First-principles data

Compound  Space group  Method  Result
Sn6AsTe3Se2  C2/m  r2SCAN+rVV10  Se 4p partial density of states at the Fermi level per eV per Se atom 0.24
Ti6Al7  R-3m  r²SCAN  Ti 3d partial density of states at the Fermi level per eV per Ti atom 0.94; Al 3p partial density of states at the Fermi level per eV per Al atom 0.073
ordered Zr0.5Ti0.5N  P4/mmm  r²SCAN  Zr 4d partial density of states at the Fermi level per eV per Zr atom 0.37; Ti 3d partial density of states at the Fermi level per eV per Ti atom 1.01; N 2p partial density of states at the Fermi level per eV per N atom 0.11
Ga3Co2Zr  P6/mmm  r²SCAN  Zr 4d partial density of states at the Fermi level per eV per Zr atom 0.35; Co 3d partial density of states at the Fermi level per eV per Co atom 0.65; Ga 4s partial density of states at the Fermi level per eV per Ga atom 0.002; Ga 4p partial density of states at the Fermi level per eV per Ga atom 0.11
PtRh3Ca2Si4  P-4m2  r²SCAN  Ca 3d partial density of states at the Fermi level per eV per Ca atom 0.45; Rh 4d partial density of states at the Fermi level per eV per Rh atom 0.56; Pt 5d partial density of states at the Fermi level per eV per Pt atom 0.24; Si 3p partial density of states at the Fermi level per eV per Si atom 0.52
CrAg6F12  R-3  r²SCAN  Ag 4d partial density of states at the Fermi level per eV per Ag atom 0.52; Cr 3d partial density of states at the Fermi level per eV per Cr atom 0.52; F 2p partial density of states at the Fermi level per eV per F atom 0.13
SnPt6La2Si  Pmmn  r²SCAN  La 5d partial density of states at the Fermi level per eV per La atom 0.54; La 4f partial density of states at the Fermi level per eV per La atom 0.067; Pt 5d partial density of states at the Fermi level per eV per Pt atom 0.34; Sn 5s partial density of states at the Fermi level per eV per Sn atom 0.054; Sn 5p partial density of states at the Fermi level per eV per Sn atom 0.67; Si 3p partial density of states at the Fermi level per eV per Si atom 0.44
Pd5HfSi  P4/mmm  r²SCAN  Hf 5d partial density of states at the Fermi level per eV per Hf atom 0.13; Pd 4d partial density of states at the Fermi level per eV per Pd atom 0.10; Si 3p partial density of states at the Fermi level per eV per Si atom 0.36